Computed values

N at the asymmetric 52.2° grain boundary (3 -4 0)/(2 -11 10) (Σ75) in fcc Rh, lowest arrangement found, 3.69 solute atoms per nm²
functional: GGA-PBEsol
remark: not checked against measurements; the solute changed the boundary's structure; a lower structure may exist
average segregation energy per solute atom (reference: most stable site in bulk Rh, negative if bound): -1.25 eV